Simulation summary

| Compound | Symmetry | System | Theory | Remark | Result |
|---|---|---|---|---|---|
| HfSiO4 | I41/amd, no. 141 | Si-site Sc, μ_i = μ_i(pure element) for every species | rev-vdW-DF2 with HSE06 band edges | not converged with the cell's size; not checked against measurements | formation energy with Fermi level in mid gap 1.02 eV; most stable charge with Fermi level in mid gap -1 e |
| zinc blende ZnS | - | Li interstitial, μ_i = μ_i(pure element) for every species | DFT-HSE06 | a lower state may be missing; not checked against measurements | formation energy with Fermi level in mid gap -0.76 eV; most stable charge with Fermi level in mid gap 1 e; formation energy with Fermi level at valence band top (charge +1) -2.44 eV |
| Al4Sb3As | P-43m, no. 215 | Al-site W, ordered alloy, chemical potentials referenced to the elemental phases | r2SCAN+rVV10 with HSE06 band edges | not checked against measurements | formation energy with Fermi level in mid gap 3.96 eV; most stable charge with Fermi level in mid gap 1 e |
| Mg3CdTe4 | P-43m, no. 215 | Cd-site Y, ordered alloy, chemical potentials referenced to the elemental phases | r2SCAN+rVV10 with HSE06 band edges | not checked against measurements | formation energy with Fermi level in mid gap -1.69 eV; most stable charge with Fermi level in mid gap 1 e |
| BN | F-43m | Rh on B's site, with the pure elements as reservoirs | rev-vdW-DF2 with HSE06 band edges | not converged with the cell's size; not checked against measurements | formation energy with Fermi level in mid gap 11.37 eV; most stable charge with Fermi level in mid gap 0.00 e |
| cubic CdS | F-43m, no. 216 | Cd-site Pt, μ_i = μ_i(pure element) for every species | DFT-HSE06 | a hybrid suits this metal reservoir poorly; not checked against measurements | formation energy with Fermi level in mid gap 2.74 eV; most stable charge with Fermi level in mid gap 0.00 e; formation energy with Fermi level at valence band top (charge +1) 1.89 eV; formation energy with Fermi level at valence band top (charge 0) 2.74 eV; formation energy with Fermi level at valence band top (charge -1) 4.48 eV |
| InAl3As4 | P-43m | Ir on Al's site, an ordered alloy, with the pure elements as reservoirs | DFT-HSE06 | a hybrid suits this metal reservoir poorly; not checked against measurements | formation energy with Fermi level in mid gap 2.73 eV; most stable charge with Fermi level in mid gap 0.00 e; formation energy with Fermi level at valence band top (charge +2) 1.96 eV; formation energy with Fermi level at valence band top (charge +1) 2.08 eV; formation energy with Fermi level at valence band top (charge 0) 2.73 eV; formation energy with Fermi level at valence band top (charge -1) 4.15 eV |
| GaAlSb2 | P-4m2 | interstitial F, an ordered alloy, with the pure elements as reservoirs | DFT-HSE06 | a lower state may be missing; not checked against measurements | formation energy with Fermi level in mid gap -3.01 eV; most stable charge with Fermi level in mid gap -1 e; formation energy with Fermi level at valence band top (charge +1) -2.65 eV; formation energy with Fermi level at valence band top (charge -1) -2.47 eV |
| normal spinel MgAl2O4 | - | Mg-site Y, μ_i = μ_i(pure element) for every species | rev-vdW-DF2 with HSE06 band edges | not checked against measurements | formation energy with Fermi level in mid gap -0.32 eV; most stable charge with Fermi level in mid gap 1 e |
| monoclinic As2Se3 | - | As-site Ni, at the 4e position coordinated by 3 Se atoms, mean bond length 2.42 Å, using elemental reservoirs | r2SCAN+rVV10 with HSE06 band edges | not checked against measurements | formation energy with Fermi level in mid gap 0.62 eV; most stable charge with Fermi level in mid gap -1 e |
| rhombohedral BaTiO3 | R3m, no. 160 | Pd interstitial, μ_i = μ_i(pure element) for every species | r2SCAN with HSE06 band edges | a lower state may be missing; not checked against measurements | formation energy with Fermi level in mid gap 3.57 eV; most stable charge with Fermi level in mid gap 2 e |
| GeSi3 | P-4m2 | Ce on Si's site, an ordered alloy, on the 2g site with 2 Si + 2 Ge neighbours at a mean 2.38 Å, with the pure elements as reservoirs | rev-vdW-DF2 with HSE06 band edges | not converged with the cell's size; not checked against measurements | formation energy with Fermi level in mid gap 2.38 eV; most stable charge with Fermi level in mid gap -1 e |
| luzonite Ga3AlAs4 | P-43m, no. 215 | As-site B, ordered alloy, chemical potentials referenced to the elemental phases | r2SCAN with HSE06 band edges | not checked against measurements | formation energy with Fermi level in mid gap 2.48 eV; most stable charge with Fermi level in mid gap -2 e |
| HfZrO4 | P21, no. 4 | Hf-site Pt, ordered alloy, chemical potentials referenced to the elemental phases | DFT-HSE06 | a hybrid suits this metal reservoir poorly; not checked against measurements | formation energy with Fermi level in mid gap 10.51 eV; most stable charge with Fermi level in mid gap 0.00 e; formation energy with Fermi level at valence band top (charge +2) 9.18 eV; formation energy with Fermi level at valence band top (charge +1) 9.45 eV; formation energy with Fermi level at valence band top (charge 0) 10.51 eV; formation energy with Fermi level at valence band top (charge -1) 13.40 eV |
| Bi3SbTe6 | R-3m, no. 166 | Te-site N, at the 6c position of the ordered alloy, a site surrounded by 3 Bi at 3.07 Å on average, with chemical potentials set to their elemental values | DFT-HSE06 | a lower state may be missing; not checked against measurements | formation energy with Fermi level in mid gap 2.77 eV; most stable charge with Fermi level in mid gap -1 e; formation energy with Fermi level at valence band top (charge -1) 3.13 eV |
| rutile MgF2 | - | F-site Br, μ_i = μ_i(pure element) for every species | r2SCAN with HSE06 band edges | not checked against measurements | formation energy with Fermi level in mid gap 5.57 eV; most stable charge with Fermi level in mid gap 0.00 e |